Computed values

monoclinic Cr3Se4 (001) surface, thickness t = 5.7 Å / GGA-PBE / ⟨dNN⟩: 2.336 Å / film thickness measured between the outermost atomic centers: 4.300 Å / shortest interatomic distance: 2.262 Å
PdAu (110) surface (space group Pm-3m), thickness t = 13.7 Å / GGA-PBE / ⟨dNN⟩: 2.780 Å / film thickness measured between the outermost atomic centers: 11.42 Å / shortest interatomic distance: 2.769 Å
Ba2YNbO6 (110) surface (space group Fm-3m), thickness t = 6.0 Å / r²SCAN / ⟨dNN⟩: 2.111 Å / film thickness measured between the outermost atomic centers: 5.133 Å / shortest interatomic distance: 1.826 Å
NaO3Cl (001) surface (space group P21/m), thickness t = 12.4 Å / GGA-PBEsol / ⟨dNN⟩: 1.700 Å / film thickness measured between the outermost atomic centers: 11.42 Å / shortest interatomic distance: 1.480 Å
Ga2PAs (11-20) surface (space group P3m1), thickness t = 7.9 Å / GGA-PBE / ⟨dNN⟩: 2.378 Å / film thickness measured between the outermost atomic centers: 6.590 Å / shortest interatomic distance: 2.325 Å
rutile HfO2 (space group P42/mnm), (001) surface, 4.8 Å film / DFT-LDA / ⟨dNN⟩: 1.972 Å / film thickness measured between the outermost atomic centers: 3.043 Å / shortest interatomic distance: 1.953 Å
C40 TaSi2 (0001) surface, thickness t = 11.0 Å / GGA-PBE / ⟨dNN⟩: 2.598 Å / film thickness measured between the outermost atomic centers: 9.009 Å / shortest interatomic distance: 2.544 Å
TiAl4 (11-20) surface (space group R-3m), thickness t = 5.9 Å / GGA-PBE / ⟨dNN⟩: 2.737 Å / film thickness measured between the outermost atomic centers: 4.229 Å / shortest interatomic distance: 2.721 Å
Pb2SeTe (100) surface (space group C2/m), thickness t = 7.2 Å / GGA-PBEsol / ⟨dNN⟩: 2.936 Å / film thickness measured between the outermost atomic centers: 6.199 Å / shortest interatomic distance: 2.882 Å
MgCdZnO3 (010) surface (space group Cm), thickness t = 8.3 Å / GGA-PBEsol / ⟨dNN⟩: 1.955 Å / film thickness measured between the outermost atomic centers: 6.802 Å / shortest interatomic distance: 1.840 Å
Fe2SSe (space group P4mm), sheet, 2 layers / rev-vdW-DF2 (remark: doubtful) / ⟨dNN⟩: 2.193 Å / height difference Δz between the highest and lowest atoms: 7.860 Å / mean spacing of neighbouring layers: 5.246 Å
WGeSi (110) surface (space group I4mm), thickness t = 6.9 Å / GGA-PBEsol / ⟨dNN⟩: 2.541 Å / film thickness measured between the outermost atomic centers: 5.014 Å / shortest interatomic distance: 2.484 Å